Calculated properties

Calculations on the ligand transfer F* + SiBr(CH3)3 → Br* + SiF(CH3)3, which hands Br to a top Si atom (originally bonded to 3 O and 1 F) on SiO2(101) (α-cristobalite) with 4.9 F nm⁻² (1.63 nm² surface cell) with rev-vdW-DF2//r2SCAN+rVV10 (remark: not checked against measurements) yield an E_ads before reaction (negative = bound) of -0.37 eV, a net reaction energy including product desorption, relative to the separated reactants of 0.16 eV, an energy of the adsorbed product state with respect to the separated reactants of -0.11 eV and a desorption energy of the product molecule of 0.27 eV.